r2SCAN+rVV10 predicts that the reaction N-H* + Ru(EtCp)2 → N-Ru(EtCp)* + EtCpH (Ru(EtCp)2 = bis(ethylcyclopentadienyl)ruthenium) at a full inhibitor layer of butylamine (bound by BuNH2 → C4H11N*; 1.7 per nm²), less one molecule per cell, on amorphous Si3N4 film surface with NH2 and NH site densities of 4.3 and 4.3 nm⁻², respectively (slab cell with a surface area of 1.16 nm²) (remark: not checked against measurements; its edge-sharing tetrahedra may be unusually reactive; one patch of a glass that a learned potential made; the separated products may be too high; the slab has a lower form) has an E(separated products) − E(separated reactants) of 1.53 eV.
r2SCAN+rVV10 gives the reaction [C4H9O3P]H* + MoO2Cl2 → [C4H9O3P]MoO2Cl* + HCl at a full inhibitor layer of butylphosphonic acid (bound by BuPO3H2 + OH* → PC4H10O3* + H2O; 3.4 per nm²), less one molecule per cell, on amorphous MoO3 with an OH density of 4.1 nm⁻², as a model of native Mo oxide (slab cell with a surface area of 1.46 nm²) (remark: not checked against measurements; one patch of a glass that a learned potential made; the reference layer relaxed to a lower form) an energy of the adsorbed products relative to the separated reactants of -0.51 eV.
r2SCAN+rVV10//rev-vdW-DF2 predicts that Al(CH3)3* → Al(CH3)2* + CH3* on acac-precovered, Al-terminated θ-CuAl2(001) (2.2 acac/nm²) (1.83 nm² cell, acac: acetylacetonate) (remark: this method puts whole depositions too far uphill; the surface itself rearranges; the layer rearranges into a higher form than its reference, and a lower one may exist; the layer has a lower arrangement that the search missed) has a reaction energy with each species adsorbed separately of -0.74 eV.
r2SCAN+rVV10//rev-vdW-DF2 predicts that the Ru(CH3)F4* fragmentation step giving RuF4* + CH3* on an Ru(0001) slab (remark: this method puts whole depositions too far uphill) has a reaction energy with each species adsorbed separately of -0.51 eV.